Calculated properties

Within r2SCAN+rVV10, NaKSb₂Se₂S₂ [P1, no. 1] is found to have a cell volume per atom of 28.7 A^3/atom.